Relaxed structures from a DFT study of an Al vacancy near the interface of SiO2 on the polar faces of Al0.25Ga0.75N

They can include metastable forms and reference structures, such as a clean host or a free molecule. Learned potentials proposed many of the starting structures, and made any amorphous part.

A periodic cell (Al19Ga59H6N75O73Si33, charge +4, net moment 1 μB), relaxed in HSE06:
265
Lattice="11.4786 0 0 -0.4415 11.4701 0 0.8757 -0.6175 24.9292" pbc="T T T"
N 8.482 7.168 0.507
N 2.306 8.823 0.492
N 4.615 11.05 0.623
N 9.4 4.15 0.71
N 0.157 6.436 0.729
N 5.41 7.925 0.728
N 6.227 4.89 0.78
N 3.289 5.71 0.757
N 1.875 0.412 0.908
N 7.219 1.905 0.89
N 1.026 3.39 0.868
N 10.751 9.548 0.866
N 7.78 10.304 0.891
N 10.367 1.13 0.952
N 4.123 2.692 0.964
Ga 8.021 5.394 1.235
Ga 10.288 7.701 1.217
Ga 4.089 9.292 1.223
Ga 6.79 0.081 1.327
Ga 3.739 0.848 1.295
Ga 11.149 4.692 1.34
Ga 1.913 7.025 1.266
Ga 7.21 8.497 1.31
Al 1.049 10.058 1.264
Ga 9.011 2.387 1.405
Ga 2.776 3.964 1.424
Al 5.011 6.167 1.392
Al 9.492 10.85 1.427
Al 0.585 1.655 1.46
Ga 5.895 3.163 1.498
N 10.279 7.716 3.221
N 1.098 9.981 3.221
N 6.774 0.091 3.303
N 3.719 0.868 3.299
N 0.623 1.653 3.34
N 11.168 4.687 3.307
N 8.034 5.44 3.253
N 4.999 6.219 3.33
N 1.963 7.009 3.286
N 7.153 8.473 3.305
N 4.109 9.219 3.302
N 9.456 10.793 3.319
N 8.974 2.403 3.373
N 5.893 3.199 3.425
N 2.796 3.991 3.376
Ga 1.945 0.334 3.84
Ga 10.779 9.492 3.839
Ga 10.329 1.122 3.909
Ga 7.202 1.876 3.935
Ga 4.108 2.663 3.943
Ga 1.025 3.44 3.949
Ga 9.394 4.209 3.911
Al 6.324 4.959 3.893
Al 3.24 5.736 3.887
Ga 0.158 6.474 3.858
Ga 8.531 7.203 3.859
Al 5.424 7.977 3.873
Al 2.364 8.752 3.868
Ga 7.669 10.287 3.858
Ga 4.573 11.046 3.875
N 1.933 0.352 5.816
N 6.331 4.945 5.815
N 3.2 5.733 5.815
N 8.566 7.221 5.837
N 10.767 9.501 5.828
N 7.64 10.329 5.845
N 10.332 1.111 5.878
N 7.182 1.843 5.889
N 4.096 2.673 5.922
N 0.987 3.452 5.911
N 9.439 4.221 5.89
N 0.187 6.44 5.872
N 2.376 8.734 5.862
N 4.594 11.047 5.869
N 5.421 8.002 5.964
Al 4.107 9.323 6.321
Al 6.773 0.097 6.42
Ga 8.971 2.396 6.385
Ga 4.963 6.117 6.42
Al 1.91 6.948 6.397
Ga 7.295 8.529 6.369
Ga 1.023 10.073 6.398
Ga 9.442 10.787 6.418
Ga 3.677 0.865 6.456
Ga 0.629 1.633 6.455
Ga 5.893 3.165 6.476
Ga 2.753 3.958 6.494
Al 11.175 4.699 6.464
Ga 8.073 5.459 6.487
Ga 10.332 7.724 6.46
N 6.776 0.095 8.329
N 8.955 2.377 8.312
Al 5.456 7.971 8.311
N 4.161 9.279 8.307
N 3.649 0.9 8.432
N 0.68 1.586 8.435
N 11.166 4.686 8.387
N 1.939 6.965 8.368
N 10.308 7.749 8.445
N 7.2 8.478 8.381
N 1.09 10.11 8.448
N 9.454 10.756 8.404
N 5.859 3.222 8.469
N 2.78 3.968 8.479
N 7.997 5.459 8.475
N 5.01 6.205 8.519
Ga 2.377 8.768 8.566
Ga 10.321 1.141 8.844
Al 4.095 2.687 8.933
Ga 9.364 4.146 8.923
Ga 7.641 10.271 8.918
Ga 4.566 11.086 8.922
Ga 7.211 1.889 8.973
Ga 0.158 6.466 9.02
Ga 10.825 9.514 9.046
Al 1.966 0.375 9.114
Ga 0.998 3.4 9.055
Al 6.299 4.945 9.136
Ga 8.527 7.23 9.067
Ga 3.224 5.728 9.178
N 10.3 1.16 10.753
N 4.069 2.729 10.779
N 9.285 4.015 10.833
N 5.087 -0.168 10.858
N 7.269 1.846 10.942
N 7.704 10.25 10.883
N 0.181 6.45 10.951
N 8.568 7.205 11.048
N 10.862 9.584 11.049
N 1.97 0.436 11.11
N 0.865 3.341 11.089
N 6.321 4.882 11.209
Ga 9.477 10.861 11.154
N 3.129 5.708 11.251
Al 9.004 2.293 11.514
Ga 5.844 2.959 11.547
Ga 10.958 4.659 11.471
N 4.118 8.723 11.53
Ga 6.86 0.079 11.575
Ga 3.774 1.019 11.594
Al 0.462 1.545 11.558
Ga 8.224 5.386 11.643
Ga 2.68 3.728 11.689
Ga 10.427 7.748 11.746
N 5.152 8.425 11.699
Ga 7.702 8.633 11.866
Ga 4.833 5.645 12.136
Al 1.589 6.305 12.121
Ga 0.746 10.451 12.199
O 9.808 5.351 12.908
O 11.544 0.451 13.025
O 5.06 1.904 12.991
O 9.414 1.958 13.166
H 2.796 3.606 13.217
O 6.957 -0.162 13.313
H 10.461 8.017 13.26
O 1.803 9.453 13.262
O 0.789 5.735 13.52
O 7.55 8.856 13.596
O 5.067 6.033 13.834
Si 10.221 0.869 14.041
Si 10.805 5.489 14.219
Si 7.374 10.341 14.258
O 8.902 10.996 14.307
O 3.286 7.736 14.515
Si 5.286 2.263 14.599
O 6.505 3.372 14.569
Si 2.673 9.242 14.652
O 3.906 10.301 14.692
O 10.698 4.083 14.957
O 3.887 2.858 15.089
Si 4.108 6.455 15.104
O 10.322 6.664 15.183
O 3.006 5.289 15.344
O 10.854 1.493 15.361
O 5.614 1.001 15.511
O 7.921 5.602 15.491
O 6.46 10.208 15.579
O 1.394 3.114 15.772
Si 7.213 4.149 15.844
Si 4.988 10.883 15.786
Si 11.285 2.948 15.95
Si 2.855 3.772 15.916
O 1.825 9.36 15.985
Si 9.02 6.654 16.159
O 8.626 8.214 16.389
O 8.263 3.122 16.494
O 4.981 6.73 16.451
O 10.877 9.613 16.633
O 6 4.411 16.873
Si 0.868 9.332 17.284
Si 9.409 9.354 17.268
O 4.431 10.602 17.259
O 10.657 3.078 17.432
O 8.504 10.683 17.424
O 3.181 3.769 17.457
O 9.468 6.079 17.59
Si 5.619 5.785 17.66
Si 9.087 2.95 17.899
O 0.962 7.888 18.026
O 1.306 10.512 18.31
O 6.992 6.268 18.386
O 8.8 1.536 18.581
Si 8.34 -0.001 18.732
Si 5.186 -0.433 18.805
O 6.756 -0.11 18.828
Si 3.189 4.59 18.836
O 4.52 5.525 18.799
Si 8.476 5.716 18.828
O 9.752 8.893 18.779
O 8.582 4.099 18.927
O 1.888 5.539 18.968
O 4.397 0.947 19.122
Si 1.382 7.03 19.351
Si 1.553 -0.411 19.84
O 4.335 9.798 19.778
O 3.278 3.413 19.91
O 2.632 7.775 20.042
O 2.017 1.123 20.059
Si 3.487 1.83 20.146
Si 9.792 9.827 20.117
O 8.494 10.779 20.075
O 8.966 6.393 20.189
O 11.041 10.842 20.213
O 11.596 6.867 20.366
Si 3.21 9.114 20.732
O 2.002 10.182 20.862
Si 10.149 7.102 21.039
O 9.866 8.687 21.247
O 4.272 1.855 21.553
O 5.824 -0.233 22.083
O 3.631 8.699 22.257
Si 5.232 1.15 22.611
O 10.041 6.459 22.55
O 5.36 4.231 23.24
O 6.127 8.633 23.205
O 11.462 4.29 23.308
O 1.581 7.292 23.28
O 10.195 1.912 23.416
O 6.399 1.952 23.41
O 8.772 4.112 23.437
O 2.754 4.668 23.395
O 7.369 6.247 23.431
O 1.555 0.858 23.542
Ga 6.018 10.374 23.515
O 8.2 -0.567 23.644
O 4.638 6.629 23.591
O 8.705 8.319 23.614
Si 2.719 8.362 23.568
Ga 7.008 3.72 23.726
Ga 1.199 5.556 23.683
Si 8.927 6.732 23.686
O 10.335 10.328 23.681
O 4.15 0.584 23.771
Si 10.205 3.458 23.813
O 1.998 9.828 23.766
Ga 11.28 0.581 23.878
Si 4.199 5.078 23.87
Si 6.127 7.23 23.866
Si 8.86 9.839 24.04
Si 2.719 -0.08 24.069
H 8.063 1.266 24.794
H 1.931 2.756 24.772
H 11.575 9.035 24.775
H 5.107 2.117 24.88

A periodic cell (Al20Ga59H6N75O73Si33), relaxed in r2SCAN:
266
Lattice="11.4786 0 0 -0.4415 11.4701 0 0.8757 -0.6175 24.9292" pbc="T T T"
N 2.207 8.817 0.442
N 8.406 7.151 0.473
N 4.524 11.021 0.582
N 9.299 4.127 0.673
N 6.145 4.863 0.742
N 3.199 5.689 0.7
N 0.064 6.42 0.678
N 5.332 7.89 0.669
N 0.927 3.361 0.839
N 10.653 9.528 0.833
N 7.68 10.282 0.821
N 1.764 0.375 0.867
N 10.268 1.107 0.927
N 7.117 1.868 0.868
N 4.02 2.667 0.963
Ga 7.93 5.381 1.241
Ga 1.821 7.001 1.249
Ga 10.192 7.679 1.22
Ga 3.998 9.257 1.208
Ga 6.69 0.045 1.341
Ga 3.633 0.81 1.298
Ga 11.051 4.672 1.319
Ga 7.12 8.475 1.292
Al 0.945 10.029 1.279
Ga 8.903 2.363 1.395
Ga 2.674 3.95 1.416
Al 4.916 6.14 1.368
Al 9.38 10.82 1.416
Al 0.488 1.624 1.458
Ga 5.801 3.136 1.494
N 7.905 5.409 3.233
N 1.849 6.97 3.239
N 10.15 7.679 3.198
N 7.031 8.441 3.241
N 3.982 9.18 3.209
N 0.977 9.941 3.196
N 6.644 0.044 3.29
N 3.598 0.811 3.28
N 0.506 1.607 3.321
N 8.844 2.367 3.339
N 11.044 4.651 3.267
N 4.879 6.177 3.269
N 9.319 10.753 3.291
N 5.777 3.167 3.408
N 2.679 3.961 3.35
Ga 10.655 9.458 3.848
Ga 1.822 0.283 3.878
Ga 10.197 1.084 3.906
Ga 7.075 1.831 3.95
Ga 3.986 2.614 3.937
Ga 0.905 3.402 3.942
Ga 9.265 4.172 3.908
Al 6.185 4.935 3.915
Al 3.132 5.706 3.903
Ga 0.039 6.439 3.86
Ga 8.387 7.181 3.874
Al 5.293 7.944 3.86
Al 2.254 8.713 3.87
Ga 7.532 10.23 3.892
Ga 4.441 10.973 3.908
N 1.786 0.283 5.832
N 10.171 1.065 5.838
N 6.164 4.924 5.815
N 3.079 5.702 5.805
N 0.04 6.399 5.832
N 8.37 7.196 5.827
N 5.258 7.974 5.776
N 2.255 8.679 5.793
N 10.627 9.458 5.797
N 7.469 10.257 5.846
N 7.032 1.786 5.885
N 3.954 2.603 5.883
N 0.85 3.405 5.875
N 9.292 4.169 5.86
N 4.44 10.947 5.88
Ga 8.825 2.344 6.417
Al 11.033 4.653 6.449
Al 1.777 6.928 6.421
Ga 10.155 7.681 6.433
Ga 0.914 9.957 6.448
Ga 9.275 10.732 6.408
Al 6.608 0.03 6.457
Ga 3.552 0.792 6.471
Ga 0.461 1.584 6.452
Ga 5.736 3.131 6.478
Ga 2.63 3.918 6.483
Ga 7.92 5.416 6.489
Ga 4.84 6.196 6.511
Ga 7.02 8.456 6.473
Al 3.974 9.191 6.459
N 6.584 0.038 8.347
N 8.801 2.319 8.333
N 11.007 4.617 8.336
N 1.76 6.891 8.308
N 9.254 10.719 8.338
N 3.506 0.825 8.439
N 0.472 1.539 8.4
N 5.684 3.156 8.439
N 2.642 3.871 8.431
N 10.104 7.692 8.374
N 6.962 8.422 8.44
N 3.982 9.148 8.382
N 0.9 9.995 8.421
N 7.846 5.388 8.451
N 4.86 6.184 8.507
Ga 10.13 1.043 8.937
Ga 9.23 4.095 8.947
Al 1.764 0.295 8.957
Ga 7.039 1.832 8.996
Al 3.94 2.62 8.97
Ga 11.457 6.418 8.972
Ga 2.197 8.629 9.017
Ga 10.567 9.467 9
Ga 7.482 10.227 8.977
Ga 4.399 10.951 9.004
Ga 0.855 3.357 9.053
Al 6.114 4.888 9.088
Ga 3.058 5.655 9.134
Ga 8.346 7.191 9.057
Al 5.253 7.939 9.148
N 10.118 1.062 10.842
N 3.909 2.617 10.84
N 1.756 0.294 10.888
N 7.095 1.819 10.926
N 9.169 4.01 10.874
N 11.431 6.416 10.856
N 7.505 10.231 10.889
N 0.776 3.295 11.025
N 8.34 7.166 11.035
N 2.131 8.55 10.982
N 10.563 9.497 10.97
N 4.356 10.919 11
N 6.116 4.863 11.06
N 2.999 5.657 11.105
N 5.194 8.002 11.119
Ga 3.549 0.835 11.297
Ga 0.888 9.944 11.325
Ga 7.946 5.349 11.403
Ga 6.603 0.047 11.533
Al 0.37 1.494 11.487
Al 8.834 2.277 11.538
Ga 10.899 4.644 11.486
Ga 9.244 10.778 11.503
Ga 5.686 3.005 11.573
Ga 2.572 3.825 11.734
Al 1.58 6.777 11.726
Ga 10.138 7.64 11.737
Ga 7.041 8.496 11.68
Al 3.785 9.21 11.708
Ga 4.782 6.163 11.803
O 10.135 5.31 13.038
O 11.647 0.918 13.1
O 5.348 2.107 13.133
O 9.247 2.166 13.225
H 2.628 3.584 13.249
H 10.295 8.027 13.208
O 6.89 -0.167 13.283
O 2.986 9.464 13.259
O 1.083 6.278 13.366
O 7.558 8.874 13.403
O 4.991 6.099 13.622
O 9.049 11.079 13.741
Si 10.275 1.141 13.923
Si 7.504 10.359 14.025
Si 11.25 5.711 14.159
Si 5.673 2.404 14.68
O 6.843 3.565 14.679
Si 3.236 9.315 14.858
O 11.391 4.344 15.024
Si 4.346 6.351 15.084
O 4.374 10.413 15.128
O 10.642 6.796 15.208
O 3.683 7.809 15.154
O 4.294 2.89 15.329
O 10.779 1.691 15.36
O 3.176 5.239 15.37
O 6.153 1.182 15.624
O 7.007 10.38 15.564
O 8.257 5.664 15.666
O 1.734 2.825 15.76
O 1.966 9.57 15.837
Si 11.608 3.005 15.896
Si 3.081 3.715 15.938
Si 6.019 -0.395 15.956
Si 7.611 4.175 15.965
Si 9.377 6.751 16.202
O 5.434 6.391 16.321
O 8.721 3.15 16.523
O 8.906 8.302 16.453
O 11.068 9.823 16.753
O 6.499 4.234 17.156
Si 1.12 9.483 17.21
O 11.093 3.174 17.443
Si 9.61 9.45 17.369
O 3.256 3.826 17.519
O 5.19 10.784 17.487
O 8.658 10.74 17.641
Si 5.984 5.679 17.679
O 9.84 6.238 17.669
Si 9.538 3.025 17.929
O 1.185 8.034 17.99
O 1.673 10.617 18.255
O 7.302 6.295 18.436
O 9.28 1.632 18.695
Si 3.425 4.709 18.832
O 4.801 5.573 18.768
Si 8.812 5.798 18.846
O 9.013 4.187 18.946
O 9.965 8.934 18.87
Si 5.614 -0.261 19.04
Si 8.689 0.155 18.962
O 2.179 5.722 19.005
O 4.665 1.047 19.244
O 7.128 0.221 19.316
Si 1.602 7.195 19.335
Si 1.867 -0.265 19.753
O 2.189 1.316 19.895
O 4.69 9.881 19.88
O 3.553 3.571 19.959
O 2.798 8.024 20.032
Si 3.666 1.972 20.145
O 9.205 6.48 20.245
Si 10.122 9.871 20.193
O 11.396 10.851 20.169
O 8.882 10.892 20.271
O 11.829 6.935 20.369
Si 3.463 9.293 20.781
O 2.379 10.493 20.852
Si 10.397 7.155 21.1
O 10.211 8.749 21.34
O 4.257 1.925 21.64
O 5.745 -0.243 22.11
O 3.68 8.775 22.325
O 10.168 6.482 22.604
Si 5.182 1.142 22.668
O 6.149 8.608 23.149
O 5.297 4.181 23.213
O 1.568 7.274 23.182
O 11.425 4.228 23.286
O 2.687 4.672 23.318
O 10.108 1.891 23.367
O 8.714 4.096 23.356
O 7.368 6.242 23.369
O 1.473 0.866 23.494
O 6.372 1.917 23.456
O 4.622 6.591 23.512
O 8.716 8.317 23.51
Si 2.653 8.384 23.543
Ga 5.942 10.334 23.535
O 8.125 -0.579 23.559
Si 8.931 6.734 23.647
O 10.264 10.342 23.627
Ga 6.955 3.708 23.731
Ga 1.125 5.551 23.651
O 1.874 9.829 23.663
O 4.064 0.571 23.779
Si 10.132 3.436 23.783
Si 4.135 5.056 23.822
Si 6.1 7.201 23.817
Ga 11.202 0.583 23.875
Si 2.619 -0.095 24.034
Si 8.788 9.836 23.979
H 1.832 2.724 24.742
H 11.48 9.008 24.741
H 7.944 1.226 24.771
H 5.001 2.103 24.881
